At the HSE06 on r2SCAN geometries level, an O atom (bonded to 1 In, 1 Ga and 1 Zn; 2.18 Å from the defect) at an O vacancy holding two H (charge +2; as one H on metal and a hydroxyl; the missing O was bonded to 1 In and 2 Ga; nearest metals Ga at 1.9 Å, Ga at 2.1 Å, In at 2.3 Å, Zn at 2.9 Å and Zn at 3.1 Å) in amorphous InGaZnO4 (remark: such values missed their lab check; a learned potential made the glass; includes a lasting rearrangement of the glass) shows a ¹⁷O NMR quadrupolar coupling parameter C_Q of 3.70 MHz.